Computed values

Crystal; Case; Functional; Remark; Shortest bond from adsorbate Si to surface Si [Å]; Longest Cl-Si bond length within the adsorbate [Å]; Si-H bond length within the adsorbate [Å]
SiHCl₂ on the Si-terminated (112) surface of tetragonal MoSi₂ bearing 2.4 (CH₃)₃CN species per nm²; lateral cell area: 1.65 nm²; rev-vdW-DF2; the layer rearranges into a higher form than its reference, and a lower one may exist; 2.38; 2.11; 1.49